## gas-phase dissociative electron attachment e⁻ + SbMe2 → SbMe⁻ + CH3
ωB97M-V//ωB97X-D3(BJ) results
remark: not checked against measurements
0 K thermochemical limit for the reaction: 1.29 eV

## electron-induced cleavage of a free Co(OH)2 molecule into neutral Co(OH), the OH⁺ fragment ion and 2 outgoing electrons
CCSD(T)//ωB97X-D3(BJ) results
remark: not checked against measurements
0 K thermochemical limit for the reaction: 17.43 eV

## the gas-phase ion-pair formation e⁻ + Ga(acac)2 → Ga(acac)⁺ + acac⁻ + e⁻, acac: acetylacetonato
PBE0-D3(BJ)//ωB97X-D3(BJ) results
remark: not checked against measurements
0 K thermochemical limit for the reaction: 7.12 eV

## gas-phase ion-pair dissociation e⁻ + ReF2 → ReF⁺ + F⁻ + e⁻
ωB97M-V//ωB97X-D3(BJ) results
remark: not checked against measurements
0 K thermochemical limit for the reaction: 10.22 eV

## the gas-phase dissociative ionization e⁻ + Me2NNH2 → (CH3)2NNH + H⁺ + 2 e⁻, parent molecule: 1,1-dimethylhydrazine
B2GP-PLYP-D3(BJ)//ωB97X-D3(BJ) results
remark: this method's mean absolute error is over its lab check's limit
0 K thermochemical limit for the reaction: 16.87 eV

## gas-phase dissociative ionization e⁻ + SiH(OEt)3 → SiH(OEt)2 + OEt⁺ (rearranged) + 2 e⁻
B2GP-PLYP-D3(BJ)//ωB97X-D3(BJ) results
remark: not checked against measurements
0 K thermochemical limit for the reaction: 11.49 eV

## gas-phase ion-pair formation e⁻ + TiCl4(NCMe) → TiCl3(NCMe)⁺ + Cl⁻ + e⁻, NCMe: acetonitrile
r2SCAN-D4//ωB97X-D3(BJ) results
remark: not checked against measurements
0 K thermochemical limit for the reaction: 6.63 eV

## the gas-phase dissociative ionization e⁻ + tBu-dad → (CH3)3CNCHCHN + tBu⁺ + 2 e⁻, parent molecule: 1,4-di-tert-butyl-1,4-diazabutadiene
PBE0-D3(BJ)//ωB97X-D3(BJ) results
0 K thermochemical limit for the reaction: 9.74 eV

## gas-phase dissociative ionization e⁻ + Nb(NtBu)Cl2 → Nb(NtBu)Cl + Cl⁺ + 2 e⁻
ωB97M-V//ωB97X-D3(BJ) results
remark: not checked against measurements
0 K thermochemical limit for the reaction: 17.95 eV

## PtBr(CO)⁺ + CO + 2e⁻ channel in electron ionization of gas-phase PtBr(CO)2
CCSD(T)//ωB97X-D3(BJ) results
remark: not checked against measurements
0 K thermochemical limit for the reaction: 10.51 eV

## Si⁻ production from gas-phase SiBr by electron attachment with Br atom loss
r2SCAN-D4//ωB97X-D3(BJ) results
remark: not checked against measurements
0 K thermochemical limit for the reaction: 2.32 eV

## the gas-phase ion-pair formation e⁻ + NbMe2 → NbMe⁺ + CH3⁻ + e⁻
ωB97M-V//ωB97X-D3(BJ) results
remark: not checked against measurements
0 K thermochemical limit for the reaction: 9.36 eV

## gas-phase dissociative ionization e⁻ + AsH(vinyl) → AsH⁺ + C2H3 + 2 e⁻
PBE0-D3(BJ)//ωB97X-D3(BJ) results
remark: not checked against measurements
0 K thermochemical limit for the reaction: 12.66 eV

## gas-phase ion-pair formation e⁻ + GeMe2(NH2) → GeMe(NH2)⁺ + CH3⁻ + e⁻
ωB97M-V//ωB97X-D3(BJ) results
remark: not checked against measurements
0 K thermochemical limit for the reaction: 9.54 eV

## dissociative ionization of gaseous TaCl4(O2CH) by electron impact to give TaCl4, rearranged O2CH⁺ and 2 outgoing electrons
B2GP-PLYP-D3(BJ)//ωB97X-D3(BJ) results
remark: not checked against measurements
0 K thermochemical limit for the reaction: 11.87 eV

## electron-impact production of H⁺ from gaseous BiH with neutral Bi and 2 free electrons in the final state
CCSD(T)//ωB97X-D3(BJ) results
remark: not checked against measurements
0 K thermochemical limit for the reaction: 15.72 eV